Computed values

| Compound | Space group | Case | Method | Remark | Result | expt. |
|---|---|---|---|---|---|---|
| In2AlP3 | P21 | neutral In vacancy (site 1 of 2), 24-atom cell | DFT (r2SCAN) | - | largest atomic spin magnetic moment 0.306 μB | - |
| B2 cobalt monosilicide | - | Nb_Co defect, 25% Nb substitution | WC | - | DOS within ~0.4 eV of EF 0.589 states/eV per atom | - |
| tetragonal ordered AlP0.5Sb0.5(110) slab | I-42d, #122 | 6.2 Å thick film | HSE12 | - | calculated minimum direct energy gap 0.858 eV | - |
| monoclinic Sr4Pt2Cu6PbAs7 | C2, #5 | two solute atoms near each other | BEEF-vdW | doubtful: it includes the strain energy of another functional's geometry | energy of the pair relative to the two isolated defects -0.067 eV | - |
| Sr3Al2Ge2 | Immm | (010) surface, 7.2 Å film | hybrid DFT (HSE06) | - | DOS within ~0.2 eV of EF 0.470 states/eV per atom | - |
| HfNbAu | P4/nmm | (100) surface, 5.1 Å film | DFT (r2SCAN) | - | DOS within ~0.2 eV of EF 0.983 states/eV per atom | - |
| Ba3SrTa2O9 | P-3m1 | Ir substituting for Ta, 1 in 4 | LC-ωPBE | doubtful | calculated largest gap near EF 6.808 eV; calculated energy gap between occupied and unoccupied states 6.808 eV | - |
| HfS2Cl2 | C2/m | - | HSE06+D3 | - | calculated bandgap 2.61 eV | - |
| Zr2TaGe2 | P4/mbm | (100) surface, 3.5 Å film | DFT (r2SCAN) | - | mean NN distance 2.752 angstrom; slab thickness between the outermost nuclei 2.133 angstrom; minimum nearest-neighbour distance 2.623 angstrom | - |
| ε-iron monosilicide | P213, #198 | Ir_Fe defect, 1 out of 16 | MACE-MPA-0 (machine-learned potential) | - | substitutional energy -0.04 eV | - |
| hexagonal Sc4C2SbTe | P-6m2, #187 | - | PET-MAD-S 1.6 (machine-learned potential) | - | cell volume per atom 18.1 Å³/atom | - |
| trigonal Co9Ag7 | P3m1, #156 | - | PET-OMat-S (machine-learned potential) | - | elastic constant C44 27.96 GPa; ν (Hill average) 0.357 | - |
| monoclinic CaYO2Cl(010) slab | C2/m, #12 | 7.9 Å thick film | HISS | - | calculated minimum direct energy gap 5.531 eV | - |
| Si | P2221 | neutral Si vacancy (site 5 of 7), 72-atom cell, from the pure elements | Tersoff (force field) | - | defect formation energy 4.17 eV | - |
| TiMo4S8Se2 | - | Re_Mo defect (site 2 of 4) in a sheet, 1 out of 8 | DFT (PBEsol) | - | calculated largest gap near EF 0.935 eV; calculated energy gap between occupied and unoccupied states 0.000 eV | - |
| Ti4AuIn3 | P4/mmm | Al substituting for In (site 2 of 2), 1 in 12 | r2SCAN+SOC | - | DOS within ~0.4 eV of EF 0.855 states/eV per atom | - |
| Pt2GeSi | Pmc21 | (100) surface, 9.1 Å film | DFT (r2SCAN) | - | DOS within ~0.2 eV of EF 0.347 states/eV per atom | - |
| tetragonal In (indium metal) | I4/mmm, #139 | Ga_In defect, 1 out of 32 | DFT (r2SCAN) | - | average distance from the dopant site to its 12 nearest neighbors 3.282 angstrom; relative variation of the volume per atom -0.907 % | - |
| tetragonal SrCuGaSi2 | I-4m2, #119 | V_Ga^0 defect, 25-atom simulation cell, with respect to the elemental phases | PET-MAD-S 1.6 (machine-learned potential) | - | defect formation energy 0.43 eV | - |
| tetragonal Mg2Pt4AlSi3 | P-4m2, #115 | Si_Mg^0 defect, 40-atom simulation cell, with respect to the elemental phases | SCAN+rVV10 | doubtful: it includes the strain energy of another functional's geometry | defect formation energy 2.51 eV | - |
| cubic zinc telluride | - | - | DFT (r2SCAN) | - | unit-cell parameter a 6.113 angstrom | a = 6.09 Å (zincblende, 300 K) |
| tetragonal MoSn2O6(001) slab | P42/mnm, #136 | 14.6 Å thick film | MACE-MPA-0 (machine-learned potential) | - | surface energy 0.95 J m-2 | - |
| trigonal SnPbGeBr6 | P312, #149 | - | r2SCAN+rVV10 | - | electron effective mass 0.39 mₑ | - |
| rhombohedral Ni2AgSn4 | R-3m, #166 | - | BEEF-vdW | - | DOS within ~0.2 eV of EF 0.388 states/eV per atom | - |